We ran r2SCAN on rhombohedral ZrSi7C3Ge5 in R3m and found that its computed VBM–CBM gap is 0.0 eV.

We ran optB86b-vdW on orthorhombic Mg2MnPN4 in Fmm2 and found that its largest atomic spin magnetic moment is 3.352 μB.